Computed values

## Mn2CoPd2Ni3 (Pmm2, #25), neutral nickel vacancy (VNi) (next to 4 Mn, 2 Ni and 6 Pd), supercell of 32 atoms
r²SCAN results
density of states within about 0.4 eV of the Fermi level: 0.610 states/eV per atom
spin polarisation near the Fermi level: -47.85 %
net spin moment of the cell: 48.92 μB
largest spin moment on one atom: 4.032 μB

## (11-20) VB3 surface (R-3m, #166), 7.3 Å thick film
r²SCAN results
work function: 4.87 eV

## (001) YNiAl3 surface (Pnma, #62), 5.3 Å thick film
HSE06 results
calculated band gap: 0.00 eV

## La6CO5 (C2/m, #12), neutral hydrogen interstitial defect (H_i), supercell of 36 atoms
HSE12s results
density of states within about 0.4 eV of the Fermi level: 0.275 states/eV per atom

## RuNi2Al3 (P4/mmm), (101) surface, 8.4 Å film
PBEsol results
surface energy: 2.64 J/m2

## (010) La3Ni3Ge2 surface (Cmcm, #63), 10.3 Å thick film
BEEF-vdW results
remark: doubtful: it includes the strain energy of another functional's geometry
surface energy: 0.89 J/m2

## Zr2Sn (P4/nmm, #129)
r²SCAN results
volume: 23.0 Å³/atom

## Ba3Pt4Sn4 (I-42m, #121), substitutional lanthanum impurity at the barium site (LaBa), 1 out of 9
vdW-DF results
density of states within about 0.4 eV of the Fermi level: 0.616 states/eV per atom